First-principles data

Within r²SCAN, Cs4RbAuO2S (space group P4/mmm) is found to have a bulk modulus K of 23 GPa.